Formula  Space group  Case  Method  Remark  Defect formation enthalpy ΔHf [eV]
Co7Ge6Ti4  Im-3m, no. 229  neutral V(Ge), 34 atoms per supercell, pure elements as reference  DFT (PBEsol)  -  2.99
CdPb2S6Sn3  P-1, no. 2  neutral Sn(i), 36 atoms per supercell, pure elements as reference  PET-OMat-S (machine-learned potential)  -  2.24
Mo3S4TaTe4  Pm, no. 6  neutral V(Te) (site 2 of 4), 24 atoms per supercell, pure elements as reference  r2SCAN meta-GGA  doubtful: it includes the strain energy of another functional's geometry  1.86
ordered Sc0.375In0.375Ga0.25N  Cm, no. 8  neutral V(N) (site 5 of 8), 48 atoms per supercell, pure elements as reference  PET-OMAD-S (machine-learned potential)  -  1.73